Calculations on the O–Si complex (Oᵢ–Si(Hf)) in monoclinic hafnium oxide (charge -1, spin 1/2, about C1 symmetry, nucleus: O with 3 Hf at 2.00 to 2.14 Å and 1 O at 2.26 Å, 3.64 Å from the atom with the most spin) with PBEsol on HSE06 geometries (remark: this charge is never the stable one) yield an a_iso(¹⁷O) of -5.71 MHz, a ¹⁷O dipolar hyperfine coupling T (A∥ = a_iso + 2T) of -8.92 MHz, a ¹⁷O quadrupole coupling constant of 1.99 MHz and a Voronoi atomic spin population ρ of 0.053 electrons.
With scalar-relativistic CCSD(T), we obtain for a single gas-phase pair of neutral As and Bi atoms (lowest electronic state found, relative to the separated-atom limit) (remark: not checked against measurements; lacks spin-orbit coupling, which matters here) an interaction energy ΔE_int at 1.8 Å of 4.532 eV, an interaction energy ΔE_int at 2 Å of -0.519 eV and an interaction energy ΔE_int at 2.2 Å of -2.430 eV.